Q: What does DFT-r2SCAN give for AgGaCr2O8·2H2O (space group P-1)?
A: The electric field gradient (EFG) Vzz at silver nuclei is 7.77 ×10²¹ V/m², the Ag-site field-gradient asymmetry parameter is 0.72, the electric field gradient (EFG) Vzz at gallium nuclei is 0.77 ×10²¹ V/m², the Ga-site field-gradient asymmetry parameter is 0.77, the size of the Ga NMR quadrupolar coupling CQ is 3.17 MHz and the maximum gallium nuclear quadrupole resonance (NQR) frequency is 1.74 MHz.

Q: What does DFT-r2SCAN give for V6CrFe2 (space group P-3m1)?
A: The formation enthalpy is -0.02 eV/atom.

Task: estimate the DFT-HSE06 result for K6MnS4 (space group P6_3mc).
Answer: calculated energy gap 2.78 eV

Task: estimate the DFT-r2SCAN result for Na3Hg2RhO6 (space group C2/m).
Answer: volume per atom 12.8 A^3/atom

Q: What does r2SCAN+rVV10 give for Rb5TaTl2As4 (space group Pnma)?
A: The electron occupation of the 4s subshell per arsenic atom is 1.7, the occupied As 4s band centre relative to the VBM is -9.46 eV, the electron occupation of the 4p subshell per arsenic atom is 4.1 and the occupied As 4p band centre relative to the VBM is -1.27 eV.

Q: What does DFT-r2SCAN give for the Mössbauer hyperfine parameters of 119Sn in Sc2FeSnSi (space group C2/m)?
A: The isomer shift (IS) at the Sn site relative to CaSnO3 or SnO2 is 1.80 mm/s, the quadrupole splitting (QS) at the Sn site is -1.24 mm/s, the electric field gradient (EFG) Vzz at tin nuclei is 14.9 ×10²¹ V/m² and the Sn-site field-gradient asymmetry parameter is 0.17.

Task: estimate the r2SCAN+rVV10 result for Ca2AuBi (space group P4/mmm).
Answer: Drude plasma energy ħΩ_p 4.19 eV, root-mean-square Fermi velocity 8.12 ×10⁵ m/s, figure of merit ρ0λ 24.0 ×10⁻¹⁶ Ω m², smallest intraband plasma frequency 2.30 eV, ωp,max 6.49 eV and figure of merit ρλ along the optimal transport axis 10.5 ×10⁻¹⁶ Ω m²

Q: What does DFT-r2SCAN give for YGa2 (space group Imma)?
A: The mean Bader effective charge QB of Y is 1.52 e and the mean Bader effective charge QB of Ga is -0.76 e.

Task: estimate the r2SCAN+rVV10 result for C16H6S6 (space group C2/c).
Answer: average electron effective mass 7.60 mₑ

Task: estimate the r2SCAN+rVV10 result for C5H9NO6S (space group P-1).
Answer: average Bader volume per C atom 5.8 Å³, average Bader volume per H atom 3.9 Å³, average Bader volume per O atom 16.6 Å³, average Bader volume per N atom 11.8 Å³ and average Bader volume per S atom 25.1 Å³

Q: What does DFT-r2SCAN give for Ca2InRh3O8 (space group R3m)?
A: The average electron effective mass is 0.77 mₑ.

Q: What does DFT-r2SCAN give for Mg3Rh3Si8 (space group F-43m)?
A: The nearest-neighbour Rh–Si distance is 2.40 Å, the nearest-neighbour Mg–Rh distance is 2.83 Å and the nearest-neighbour Mg–Si distance is 2.93 Å.

Task: estimate the DFT-r2SCAN result for VIrGa (space group P-62m).
Answer: DOS(EF) (with SOC) 0.32 per eV per atom

Q: What does DFT-r2SCAN give for AST-type SiO2 (space group Fm-3m)?
A: The nearest-neighbour Si–O distance is 1.59 Å.

Task: estimate the r2SCAN+rVV10 result for C14H15Cl2NS (space group P-1).
Answer: hole effective mass at 24° from the normal to the bc plane 8.0 mₑ and effective hole mass 9° away from the [101] direction 18 mₑ

Task: estimate the DFT-r2SCAN result for CeNi2Zn (space group P63/mmc).
Answer: electron occupation of the 3d subshell per zinc atom 9.9 and centroid of the occupied Zn 3d PDOS (EF = 0) -7.47 eV

Task: estimate the DFT-r2SCAN result for YNi4ZnAl2 (space group R-3m).
Answer: electric field gradient (EFG) Vzz at yttrium nuclei -4.42 ×10²¹ V/m², Y-site field-gradient asymmetry parameter 0.00, electric field gradient (EFG) Vzz at zinc nuclei -0.29 ×10²¹ V/m², Zn-site field-gradient asymmetry parameter 0.00, size of the Zn NMR quadrupolar coupling CQ 0.847 MHz and maximum zinc nuclear quadrupole resonance (NQR) frequency 0.254 MHz

Task: estimate the DFT-r2SCAN result for Ti4MoBi2 (space group I4/mcm).
Answer: formation enthalpy -0.15 eV/atom

Task: estimate the DFT-r2SCAN result for VCrMnGa (space group F-43m).
Answer: interband imaginary permittivity ε″ at 3 eV 17 and interband imaginary permittivity ε″ at 5 eV 8.8

Task: estimate the DFT-r2SCAN result for BaRhN (space group P4_2/mmc).
Answer: CIELAB lightness L* 65, redness (a*) 18, b* -5 and C*ab 19

Task: estimate the DFT-r2SCAN result for La3RhAuO (space group P2_1/m).
Answer: CIELAB lightness L* 69, redness (a*) 7, b* -2 and C*ab 8

Task: estimate the DFT-r2SCAN result for Cu2Sc2O5 (space group Pna2_1).
Answer: electron effective mass along b 4.2 mₑ and conduction-band effective mass along a 10 mₑ

Q: What does r2SCAN+rVV10 give for Ca3Rh2Bi4 (space group C2/m)?
A: The average Bader volume per Ca atom is 15.2 Å³, the average Bader volume per Rh atom is 22.7 Å³ and the average Bader volume per Bi atom is 36.6 Å³.

Q: What does DFT-r2SCAN give for MgB2S4 (space group P2_1/c)?
A: The electron occupation of the 2p subshell per boron atom is 2.3, the electron occupation of the 3p subshell per sulfur atom is 4.6 and the occupied S 3p band centre relative to the VBM is -3.00 eV.

Q: What does DFT-r2SCAN give for Hf3MoRu2 (space group P4/mmm)?
A: The nearest-neighbour Hf–Ru distance is 2.79 Å and the nearest-neighbour Hf–Mo distance is 2.85 Å.

Task: estimate the DFT-r2SCAN result for Ti2TaPt3 (space group Imma).
Answer: DOS(EF) (with SOC) 0.62 per eV per atom and cohesion energy calculated with SO coupling 6.25 eV/atom

Task: estimate the DFT-r2SCAN result for GdNiGe3 (space group Cmmm).
Answer: size of the Ni NMR quadrupolar coupling CQ 14.4 MHz and maximum nickel nuclear quadrupole resonance (NQR) frequency 7.22 MHz

Task: estimate the DFT-r2SCAN result for Tl4InF5 (space group I4).
Answer: electric field gradient (EFG) Vzz at thallium nuclei -4.18 ×10²¹ V/m², Tl-site field-gradient asymmetry parameter 0.64, electric field gradient (EFG) Vzz at indium nuclei -16.8 ×10²¹ V/m², In-site field-gradient asymmetry parameter 0.00, size of the In NMR quadrupolar coupling CQ 314 MHz and maximum indium nuclear quadrupole resonance (NQR) frequency 52.4 MHz

Task: estimate the DFT-r2SCAN result for Ca2Rh12Si7 (space group P-6).
Answer: electron occupation of the 4d subshell per rhodium atom 8.4, centroid of the occupied Rh 4d PDOS (EF = 0) -2.90 eV, electron occupation of the 3p subshell per silicon atom 2.7 and centroid of the occupied Si 3p PDOS (EF = 0) -4.12 eV

Q: What does DFT-r2SCAN give for ThOsH6 (space group R-3m)?
A: The nearest-neighbour Os–H distance is 1.68 Å and the nearest-neighbour Th–H distance is 2.50 Å.

Q: What does DFT-r2SCAN give for In5Sn (space group C2/m)?
A: The absorption cross section per unit volume of a small sphere in water from 400 to 700 nm is 4.7 μm²/μm³ and the absorption cross section per unit volume of a small sphere in water from 700 to 1350 nm is 1.8 μm²/μm³.

Task: estimate the DFT-r2SCAN result for NaCa2LaS4 (space group P2/m).
Answer: average Bader volume per Na atom 9.3 Å³, average Bader volume per Ca atom 13.5 Å³, average Bader volume per La atom 21.1 Å³ and average Bader volume per S atom 33.9 Å³